DFT results

Task: estimate the DFT-r2SCAN result for CsTiBO4 (F-43m).
Answer: rigidity modulus 55 GPa and Young's modulus E 145 GPa

Q: What does r²SCAN+rVV10 give for MgInAlS4 (Imma)?
A: The rigidity modulus is 33 GPa and the Young's modulus E is 87 GPa.

Q: What does DFT-PBEsol give for Sn3Ge (Pmn21)?
A: The rigidity modulus is 26 GPa and the Young's modulus E is 65 GPa.

Q: What does r²SCAN+rVV10 give for Ag2TiS3 (P31m)?
A: The rigidity modulus is 19 GPa and the Young's modulus E is 53 GPa.

Task: estimate the DFT-r2SCAN result for NaAg3Ni2O6 (R-3c).
Answer: rigidity modulus 40 GPa and Young's modulus E 111 GPa

Task: estimate the r²SCAN+rVV10 result for MgRhBi (Ima2).
Answer: rigidity modulus 37 GPa and Young's modulus E 98 GPa

Task: estimate the DFT-r2SCAN result for LaWB4 (P6/mmm).
Answer: rigidity modulus 192 GPa and Young's modulus E 444 GPa

Q: What does DFT-r2SCAN give for Re2BeB2 (P4/mbm)?
A: The rigidity modulus is 188 GPa and the Young's modulus E is 476 GPa.